First-principles data

With r²SCAN+D3(BJ), we obtain for C7H5NS5 (P-1) ([100] axis strained uniaxially by -1%) a distance from S to its farthest first-shell neighbor of 1.701 Å and a mean ε_trans of 0.232 %. With r²SCAN+D3(BJ), we obtain for Zr2SnSSe5 (Cm) (-0.8% biaxial strain in the (001) plane) a distance from S to its farthest first-shell neighbor of 2.650 Å and an ε_zz (z normal to the (001) plane) of 0.467 %.